PdAu intermetallic (space group C2/m), neutral Au_Pd, supercell size: 36 atoms, chemical potential limit: Au-rich
functional: r2SCAN meta-GGA
formation energy E_f: -0.23 eV